Compound  Symmetry  Theory  Remark  Net moment [μB per atom]
ZnMo2O4  C2/c  r2SCAN meta-GGA  -  0.0
K₂₇NaLi₄Si₃₂ (potassium sodium lithium silicide)  R3, #146  r2SCAN meta-GGA  -  0.0
Ca₆Ga₂As₂Se₅  P6₃/mmc, #194  r²SCAN+rVV10  -  0.0
K₁₇SrMg₉OF₃₅  I4mm, #107  r²SCAN+rVV10  -  0.0
Gd2IrTe  P21/m  r²SCAN+rVV10  the magnetic order is undecided  0.0
Y₄Mg₃Si₂ (yttrium magnesium silicide)  Amm2, #38  r2SCAN meta-GGA  -  0.0
Y3Sc2Ga3O12  Ia-3d  GGA-PBEsol  -  0.0
Zr3SnO8  Cmm2  r2SCAN meta-GGA  -  0.0